[DEVSIM, from AMSET on r²SCAN's bands] hexagonal InGaO3 (P63/mmc, No. 194), carriers: holes, level: amset, length: 16, thickness: 5, oxide: 1, gates: 2, supply: 0.7, off: -8: on-state drain current per unit width of the p-channel device = 274 μA/μm